With DFT-PBEsol, we obtain for a thin film exposing the (110) face of Au2BiSr2 (about 14 Å thick (on the ordered crystal's own axes)) (remark: doubtful) a WF of 2.66 eV.
With SOGGA, we obtain for a thin film exposing the (100) face of Ga3Mn2Ti (about 8 Å thick ({110} on the underlying tetragonal axes), with Sn for the outermost Ga) a WF of 4.01 eV.
With hybrid DFT (HSE06), we obtain for a (001) slab of Ca2IrSr (space group Cmcm) (9.2 Å film) a WF of 2.84 eV.
Calculations on a thin film exposing the (110) face of Ba2NaO6Ru (about 12 Å thick, with S for the outermost O) with DFT-PBEsol yield a WF of 4.82 eV.